Calculated properties

| formula | case | method | average length of the stretching bonds [Å] |
|---|---|---|---|
| hydroxylated α-cristobalite SiO$_2$(101) (single silanols, 4.9 OH/nm²) | band of the Si-O stretch of OH bonded to Si (mixed with the bend of OH bonded to Si; motion of the slab's own bonds; 7 modes per cell) at the reacting site before the step O-SiMe3* + WF6 → O-WF5* + SiMe3F (earlier: SiMe3(NMe2) binds at O-H and loses NMe2 as HNMe2), slab model with a cell area of 1.6 nm² | rev-vdW-DF2 | 1.645 |